1. Sn<sub>4</sub>STe<sub>3</sub> [R-3m], constrained to the Pb<sub>4</sub>STe<sub>3</sub> lattice: DFT-r2SCAN mean nearest-neighbour distance 3.172 Å, average distance from the Sn site to its 6 nearest neighbors 3.198 Å
2. Nb<sub>2</sub>V<sub>3</sub>Fe [R-3m], (0001) in-plane biaxial strain of +3%, no out-of-plane cell relaxation: DFT-r2SCAN mean nearest-neighbour distance 2.620 Å, shortest Fe nearest-neighbour distance 2.485 Å, maximum first-shell Fe–neighbour separation r<sub>max</sub> 2.485 Å
3. Sr<sub>2</sub>CaIn<sub>3</sub>Bi<sub>6</sub> [C2/m], +1.5% [001]/[010] shear strain: DFT-r2SCAN mean nearest-neighbour distance 3.384 Å, shortest Sr nearest-neighbour distance 3.500 Å, maximum first-shell Sr–neighbour separation r<sub>max</sub> 3.620 Å
4. YCu2Al3 [P6/mmm], +1.5% shear strain between [0001] and [11-20]: DFT-r2SCAN mean nearest-neighbour distance 2.612 Å, shortest Cu nearest-neighbour distance 2.518 Å, maximum first-shell Cu–neighbour separation r<sub>max</sub> 2.549 Å